Simulation summary

compound & space group & system & method & remark & result \\
\hline
a-Ga-Zn-O (cation ratio Ga:Zn = 1:1) & - & O atom (bonded to 1 Ga and 3 Zn at 1.88 to 2.19 Å), defect-free, quenched sample 4 & r²SCAN with semicore states & such values missed their lab check; a learned potential made the glass & quadrupole coupling C_Q of ¹⁷O -3.27 MHz \\
B1 magnesium monoxide & - & complex of a hydrogen interstitial and substitutional gallium on the magnesium site (H_{i}–Ga_{Mg}), charge -1, spin 1/2, about C3v symmetry, nucleus: O with 5 Mg at 1.94 to 2.24 Å and 1 H at 2.08 Å, 2.29 Å from the atom with the most spin, mean of 3 alike & PBEsol on HSE06 geometries & this charge is never the stable one & isotropic ¹⁷O hyperfine coupling a -9.79 MHz; axial ¹⁷O hyperfine coupling b (A∥ = a + 2b) -4.68 MHz; quadrupole coupling eQVzz/h of ¹⁷O 1.95 MHz; net spin on the atom (in its Voronoi cell) 0.029 electrons \\
aqueous-phase reaction H2O + Si(OH)3(N(CH3)(SiH3)) → SiH3(NHCH3) + Si(OH)4 & - & undissociated molecules at 1 mol/L in pure water, no explicit solvent & ωB97M-V/SMD//B3LYP-D4 & checked against only a few measurements & Gibbs energy of reaction at 25 °C -44.4 kJ/mol; electronic energy of reaction -28.4 kJ/mol \\
θ_O = 0.5 ML on Mo(110), threefold hollow sites, (2×1) & - & band of the antisymmetric deformation of CH3 bonded to Si (mixed with the antisymmetric deformation of CH3 bonded to N; umbrella of CH3 bonded to N; 7 modes per cell) at the reacting site after the step SiMe3(NMe2) → SiMe3* + NMe2*, 1.1 nm² cell & r²SCAN+rVV10 & the product may have lower forms & share of the named motion in the band 79 % \\
Ge(111), with one H on each top Ge atom & - & etch step (*Ge)GeF3 + HCl(g) → *GeH + GeClF3(g) (HCl breaking the last Ge-Ge back bond; once the site has reacted with 2 HF), 1.25 nm² cell & transition-state theory on RPBE//r²SCAN+rVV10 & r2SCAN+rVV10 missed its lab check on barriers & log10 of the rate of crossing the barrier in s⁻¹ (from the gas at 1 Torr, per free site, 25 °C) -20.6; log10 of the rate of crossing the barrier in s⁻¹ (from the gas at 1 Torr, per free site, 250 °C) -10.4; log10 of the rate of crossing the barrier in s⁻¹ (from the gas at 1 Torr, per free site, 600 °C) -4.8 \\
bare (010) β-Ga2O3 & - & C atom (in C4H10Ga; bonded to 2 H, C and Ga; C-C 1.53 Å, C-Ga 1.96 Å) of reacted GaEt3 (split into C4H10Ga (on O) and C2H5 (on Ga)), coverage 0.73 per nm² & r²SCAN+rVV10 & the surface is metastable, as it has a lower form; other products may be lower & shortest bond length C-H 1.09 Å; longest bond length C-H 1.10 Å; height above the adsorbate-free surface's top heavy atom 2.6 Å \\
monoclinic HfO2 & P21/c & Nb on Hf's site next to Sc on Hf's site, charge -1, spin 1/2, about C1 symmetry, nucleus: Sc with 7 O at 2.06 to 2.31 Å, part of the defect, 3.85 Å from the atom with the most spin & PBEsol on HSE06 geometries & not checked against measurements & quadrupole coupling eQVzz/h of ⁴⁵Sc -8.41 MHz \\
orthorhombic nickel monosilicide & Pnma, #62 & calcium diffusing by the vacancy mechanism, on Si's site, paired with a vacancy of Si, axes b < a < c & optB86b-vdW on r²SCAN geometries & the same calculation in r2SCAN missed its lab check; an upper bound & activation energy of diffusion at a fixed vacancy concentration 0.81 eV \\